Computed values

formula, space group, method, result
pyrochlore samarium stannate, -, r²SCAN, electric field gradient (EFG) V_zz at tin nuclei 7.92 ×10²¹ V/m²; electric field gradient asymmetry η at the tin nucleus 0.00
K4LiNp3O12, I4/mmm, r2SCAN+U, largest sphere-integrated spin magnetic moment 0.92 Bohr magnetons; average spin splitting in the highest 1 eV of occupied states 0.022 eV; avg. spin splitting (CBM to CBM + 1 eV) 0.013 eV; energy of the most stable non-altermagnetic spin configuration with respect to the most stable altermagnetic one 0.2 meV per magnetic atom
Y2Ge2Bi, P4/mbm, r²SCAN, interband part of Im ε(ω) at a photon energy of 0.5 eV 79; interband part of Im ε(ω) at a photon energy of 0.75 eV 60; interband part of Im ε(ω) at a photon energy of 1 eV 37; interband part of Im ε(ω) at a photon energy of 1.25 eV 33; interband part of Im ε(ω) at a photon energy of 1.5 eV 23; interband part of Im ε(ω) at a photon energy of 2 eV 19
CaAuZn2Sn, I4mm, r²SCAN, DOS at the Fermi level (SOC included) 0.38 per eV per atom